With DFT-LDA, we obtain for ZrPtS3Se [Pm] a computed direct band gap of 0.740 eV.
Calculations on B2S2O9 [C2] with MS1 (remark: doubtful) yield a reciprocal of the direction-averaged inverse hole effective mass of 3.018 m₀.
With v2-sregTM, we obtain for Mg2FeIr4Ge3 [P-4m2] a net magnetic moment μ of 0.3 Bohr magnetons per atom.
With r2SCAN meta-GGA, we obtain for Ta3W2Nb3 [Imm2] a maximum distance from Ta to its first-shell neighbors of 3.343 Å.
Calculations on CdHgZnTe3 [P3m1] with HSE06 hybrid DFT yield a computed direct band gap of 0.945 eV.
Calculations on C2Cl16Si6 [P-1] (at a pressure of 4.5 GPa) with DFT-LDA yield a computed band gap of 4.2 eV.
Calculations on Hf3WSi2C6 [P3m1] with DFT (PBEsol) yield an atomic volume of 13 Å³/atom.
With PET-OMat-S (machine-learned potential), we obtain for Ti3MoSi4C8 [R3m] an atomic volume of 12 Å³/atom.